Computed values

We ran r2SCAN-D4/SMD//B3LYP-D4 with no outer waters on the aqueous conversion of [Co(NH3)4(H2O)2]²⁺ (octahedral, quartet) to [Co(NH3)4(H2O)2]²⁺ (octahedral, doublet) (remark: not checked against measurements) and found that its standard Gibbs energy change (ΔG°, 25 °C) is 10.8 kJ/mol. We ran r2SCAN-D4/SMD//B3LYP-D4 with no outer waters on the aqueous conversion of [Sr(H2O)9]²⁺ (tricapped trigonal prismatic, singlet) to [Sr(H2O)7]²⁺ (capped trigonal prismatic, singlet) (H₂O(l) used to balance the equation) (remark: not checked against measurements) and found that its standard Gibbs energy change (ΔG°, 25 °C) is 3.9 kJ/mol. When the aqueous conversion of [Cd(NO3)(H2O)5]⁺ (distorted pentagonal bipyramidal, singlet, ligand bound by 2 O) to [Cd(NO3)(H2O)4]⁺ (octahedral, singlet, ligand bound by 2 O) (balanced by liquid water; ligand, in any protonation state: nitrate) is calculated with PBE0-D3(BJ)/SMD//B3LYP-D4 with no outer waters (remark: not checked against measurements), the standard Gibbs energy change (ΔG°, 25 °C) is 4.4 kJ/mol. When the aqueous conversion of [Ce(C2H6O7P2)(H2O)7]²⁺ (tricapped trigonal prismatic, singlet, ligand bound by 2 phosphoryl O, protonated at alcohol O and phosphoryl O ×2) to [Ce(C2H7O7P2)(OH)(H2O)5]²⁺ (square antiprismatic, singlet, ligand bound by 2 phosphoryl O, protonated at alcohol O and phosphoryl O ×3) (balanced by liquid water; ligand, in any protonation state: 1-hydroxyethane-1,1-diphosphonate) is calculated with PBE0-D3(BJ)/SMD//B3LYP-D4 with no outer waters (remark: not checked against measurements), the standard Gibbs energy change (ΔG°, 25 °C) is 1.7 kJ/mol. We ran ωB97M-V/SMD//B3LYP-D4 with 12 explicit outer waters and a learned potential's vibrations on the aqueous conversion of [BiCl3(H2O)3] (octahedral, singlet) to [BiCl3(H2O)5] (square antiprismatic, singlet) (H₂O(l) used to balance the equation) (remark: not checked against measurements; unsure by about 10 kJ/mol) and found that its standard Gibbs energy change (ΔG°, 25 °C) is 17.0 kJ/mol. We ran PBE0-D3(BJ)/SMD//B3LYP-D4 with no outer waters on the aqueous conversion of [Fe(C4H5NO4)(H2O)3]⁺ (octahedral, sextet, ligand bound by 1 amine N and 2 carboxyl O) to [Fe(C4H6NO4)(OH)(H2O)4]⁺ (octahedral, sextet, ligand bound by 1 carboxyl O, protonated at amine N) (balanced by liquid water; ligand, in any protonation state: L-aspartate) (remark: not checked against measurements) and found that its standard Gibbs energy change (ΔG°, 25 °C) is 16.7 kJ/mol. We ran PBE0-D3(BJ)/SMD//B3LYP-D4 with no outer waters on the octahedral-to-trigonal-bipyramidal coordination change from singlet [ZnCl(H2O)5]⁺ to singlet [ZnCl(H2O)4]⁺ in water (H₂O(l) used to balance the equation) (remark: not checked against measurements) and found that its standard Gibbs energy change (ΔG°, 25 °C) is -2.3 kJ/mol. We ran PBE0-D3(BJ)/SMD//B3LYP-D4 with no outer waters on the aqueous conversion of [Ga(NH3)4(H2O)2]³⁺ (octahedral, singlet) to [Ga(NH3)4(H2O)]³⁺ (trigonal bipyramidal, singlet) (H₂O(l) used to balance the equation) (remark: not checked against measurements) and found that its standard Gibbs energy change (ΔG°, 25 °C) is 8.7 kJ/mol. We ran ωB97M-V/SMD//B3LYP-D4 with no outer waters on the aqueous conversion of [Ce(SO4)(OH)(H2O)6] (dodecahedral, doublet, ligand bound by 1 sulfuryl O) to [Ce(SO4)(OH)(H2O)4] (pentagonal bipyramidal, doublet, ligand bound by 2 sulfuryl O) (balanced by liquid water; ligand, in any protonation state: sulfate) (remark: not checked against measurements) and found that its standard Gibbs energy change (ΔG°, 25 °C) is -1.8 kJ/mol. We ran ωB97M-V/SMD//B3LYP-D4 with no outer waters on the aqueous conversion of [TiF(OH)3(H2O)2] (distorted octahedral, singlet) to [TiF(OH)3] (tetrahedral, singlet) (balanced by liquid water) (remark: not checked against measurements) and found that its standard Gibbs energy change (ΔG°, 25 °C) is -4.5 kJ/mol. When the aqueous conversion of [Ni(SO4)(OH)(H2O)4]⁻ (octahedral, triplet, ligand bound by 1 sulfuryl O) to [Ni(SO4)(OH)(H2O)3]⁻ (octahedral, triplet, ligand bound by 2 sulfuryl O) (balanced by liquid water; ligand, in any protonation state: sulfate) is calculated with LC-ωPBE-D3(BJ)/SMD//B3LYP-D4 with no outer waters (remark: not checked against measurements), the standard Gibbs energy change (ΔG°, 25 °C) is 0.1 kJ/mol. When the aqueous conversion of [Ce(C2H3O2)(OH)(H2O)5]⁺ (distorted dodecahedral, doublet, ligand bound by 2 carboxyl O) to [Ce(C2H3O2)(OH)(H2O)3]⁺ (pentagonal pyramidal, doublet, ligand bound by 2 carboxyl O) (balanced by liquid water; ligand, in any protonation state: acetate) is calculated with r2SCAN-D4/SMD//B3LYP-D4 with no outer waters (remark: not checked against measurements; Ce's f orbital was held fixed, which can move it by several kJ/mol), the standard Gibbs energy change (ΔG°, 25 °C) is 2.1 kJ/mol.